Simulation summary

Q: What does DD-r²SCAN give for the Ir interstitial (Ir(i)) in baddeleyite-type HfO2 (ground-state configuration in each charge state) (remark: not checked against measurements)?
A: The ΔV_rel (q = +2, EF = EV) is 10.0 Å^3 and the relaxation volume for q = +2, EF at the CBM is 12.5 Å^3.

Q: What does hybrid DFT (HSE06) give for substitutional Cd on the Si site (Cd(Si)) in 4H-SiC in P63mc, No. 186 (ground-state configuration in each charge state) (remark: not checked against measurements)?
A: The ΔV_rel (q = -1, EF = EV) is 10.8 Å^3, the relaxation volume for q = -1, EF at the CBM is 10.4 Å^3, the linear strain dependence of the formation energy under in-plane biaxial tension on (001), defect charge -1, Fermi level pinned at the valence band edge is -220 meV/%, the rate of change of the formation energy with uniaxial-stress tensile strain along [100], q = -1, Fermi energy at the valence band edge, lowest value over orientations is -125 meV/% and the maximum strain derivative of the defect formation energy over orientations, uniaxial tension along [100], charge state -1, Fermi level at the VBM is -68 meV/%.

Q: What does DFT (r2SCAN) give for substitutional Ta on the Ti site (Ta(Ti)) in TiSi2 in Fddd, No. 70 (a < b < c)?
A: The Ω_rel (supercell size: 192 sites) is 1.2 Å^3, the nearest defect atom–Si distance is 2.58 Å and the Bader charge of the Ta defect atom is 0.88 e.

Q: What does DFT (r2SCAN) give for the Zn–Na complex (Zn(Si)–Na(i)) in diamond cubic Si (ground-state configuration in each charge state)?
A: The ΔV_rel (q = -1, EF = EV) is 15.5 Å^3, the relaxation volume for q = -1, EF at the CBM is 18.3 Å^3, the linear strain dependence of the formation energy under in-plane biaxial tension on (001), defect charge -1, Fermi level pinned at the valence band edge is -118 meV/%, the rate of change of the formation energy with uniaxial-stress tensile strain along [110], q = -1, Fermi energy at the valence band edge, lowest value over orientations is -57 meV/% and the maximum strain derivative of the defect formation energy over orientations, uniaxial tension along [110], charge state -1, Fermi level at the VBM is -54 meV/%.